First-principles data

(001)-oriented orthorhombic Fe3Pd2CuSb3 surface [Cmme] by RPBE -> RPBE Ead(OH) 0.86 eV, RPBE Ead(COOH) 0.29 eV, OH adsorption energy minus COOH adsorption energy using the RPBE functional 0.57 eV
(0001)-oriented rhombohedral HfCu4In surface [R-3m] by RPBE -> RPBE Ead(OH) -0.40 eV, E_ads(Cl) from RPBE -1.32 eV, RPBE ΔΔE_ads (Cl − OH) -0.92 eV